We ran WC on Co<sub>2</sub>Sn<sub>3</sub>Pb (Fmm2) (remark: doubtful: it includes the strain energy of another functional's geometry) and found that its energy of mixing from CoSn2 and CoPb2 in the I4/mcm structure is 17.63 meV/atom.
We ran DFT (LDA) on CoSnPb (Ima2) (remark: doubtful: the cell and its end members may not have kept one structure) and found that its energy of mixing from CoSn2 and CoPb2 in the I4/mcm structure is 22.86 meV/atom.
We ran DFT-HSE06 on Co<sub>2</sub>SnPb<sub>3</sub> (Fmm2) (remark: doubtful: the cell and its end members may not have kept one structure) and found that its energy of mixing from CoSn2 and CoPb2 in the I4/mcm structure is 21.45 meV/atom.